formula, space group, system, theory, result, experimental value
barium sulfide (BaS), #194, "(112̄0) surface plane, 6.6 Å thick film", HSE06@PBE, CBM depth below vacuum 2.0 eV, "BaS (cubic, Fm-3m): electron affinity 0.84 eV (800 K)"
TiRuIr2O8, Cmm2, "neutral Ti-on-Ir antisite (site 2 of 2), 24-atom cell, from the pure elements", PET-OMAD-S (machine-learned potential), energy of formation -6.3 eV, -
InTe, R3m, "sheet, 3 layers", PBE+D3(BJ), directionally averaged hole effective mass (harmonic mean) 0.902 m0, -
ytterbium telluride (YbTe), -, "film, in (001) orientation,, roughly 12 Å in thickness, outermost Yb sites occupied by Pb", PBEsol, average distance from each atom to its closest neighbor 3.075 Å; thickness excluding van der Waals radii 9.593 Å; separation between a replacement atom and the closest atom in the rest of the thin film 3.075 Å, -